Computed values

Formula	Symmetry	Theory	Remark	Heat of formation [eV atom⁻¹]
In3ScO6	R32, No. 155	SCAN	doubtful: it includes the strain energy of another functional's geometry	-2.4
PdNi3Ge2Si2	Pm, No. 6	DFT-PBE	doubtful: it includes the strain energy of another functional's geometry	-0.4